Calculated properties

According to one-shot HSE06 on r2SCAN+rVV10 orbitals and geometries, a free-standing (101) slab of polar orthorhombic (Pca21) HfO2 with 8 cation layers (polarization along c, 2 F⁻ adsorbed on the positive surface and 2 O replaced by F on the negative surface per 36 Å² cell) (remark: not checked against measurements; the bare film is only metastable; it may have no barrier to the lower form; only metastable) has a change in ionisation energy from the bare film (from the bulk band edge, mean of both faces) of 0.87 eV.

According to r2SCAN+rVV10, a free-standing (011) slab of polar orthorhombic (Pca21) Hf0.5Zr0.5O2 with 8 cation layers (P ∥ c, alternating Hf/Zr planes, 3 NH3(ads)/37 Å² on each face) (remark: not checked against measurements; the bare film is only metastable; it may have no barrier to the lower form; some molecules are loosely bound and turn easily; sensitive to the arrangement of H; only metastable) has a change in ionisation energy from the bare film (from the bulk band edge, mean of both faces) of -0.96 eV.

At the r2SCAN+rVV10 level, a free-standing (001) film of 6 cation layers cut from tetragonal (P42/nmc) ZrO2 (indexed on a 3.6 × 3.6 × 5.2 Å cell, with 2 HCl taken up on each face per 26 Å² cell) (remark: not checked against measurements; the bare film is only metastable; sensitive to the arrangement of H) shows a change in ionisation energy from the bare film (from the bulk band edge, mean of both faces) of 1.10 eV.